Calculated properties

amorphous In-Ga-O with In:Ga = 2:1, Ga atom (bonded to 5 O at 1.87 to 2.04 Å), pristine, quenched model 4 by DFT-r2SCAN (remark: such values missed their lab check; a learned potential made the glass) -> C_Q(⁷¹Ga) 14.6 MHz, asymmetry parameter of the nuclear quadrupole interaction 0.69